According to r2SCAN, La6Ir3Pd (P2_1/m, #11) has a states at the Fermi level of 0.63 per eV per atom.

At the r2SCAN level, RuZn6 (Fm-3m, #225) shows an energy of formation of -0.16 eV/atom.

According to r2SCAN, SrPt2Ge (Pnma, #62) has an interband ε2 (0.5 eV) of 49, an interband ε2 (0.75 eV) of 28, an interband ε2 (1 eV) of 17, an interband ε2 (1.25 eV) of 16, an interband ε2 (1.5 eV) of 16 and an interband ε2 (2 eV) of 16.

According to HSE06, BaNd2CoO5 (Immm, #71) (remark: 4f levels left out) has a calculated band gap of 3.03 eV.

At the r2SCAN+rVV10 level, C10H12AgN3O6 (P-1, #2) shows a volume of 9.5 Å³/atom.

According to GW (G0W0 from r2SCAN), Cs2CaH4 (I4/mmm, #139) has a calculated band gap of 5.60 eV.

At the r2SCAN+U+rVV10 level, Rb2CrCl5 (P4/mmm, #123) shows a net moment of 0.00 μB/atom.

According to r2SCAN, Co5Ni4Ir (P1, #1) has a states at the Fermi level of 0.74 per eV per atom.

According to r2SCAN, Mg3Cu4Ge4 (Immm) has an energy of formation of -0.11 eV/atom.

At the r2SCAN level, Ca3In2 (C2/c, #15) shows an energy of formation of -0.50 eV/atom.

According to r2SCAN, YAl (Pbcm, #57) has a volume of 23.5 Å³/atom.

According to r2SCAN+rVV10, Y5In2Te2 (Cmce, #64) has an energy of formation of -1.05 eV/atom.